Simulation summary

A native indium interstitial (In_i) in InGaZnO4 in P2/m, No. 10 (Ga and Zn ordered in rows, charge +3, on the In site with 6 O at 2.17 to 2.23 Å, atom: Zn with 4 O at 1.92 to 2.03 Å, 1 Zn at 2.36 Å and 1 In at 2.90 Å, part of the defect) was studied in r2SCAN ΔSCF (remark: such values missed their lab check, which had only other elements), where its core-level Zn 2p binding-energy shift (relative to the perfect crystal) equals 1.60 eV, its initial-state part of the Zn 2p shift (relative to the perfect crystal) equals 2.09 eV and its final-state (screening) part of the Zn 2p shift (relative to the perfect crystal) equals -0.49 eV.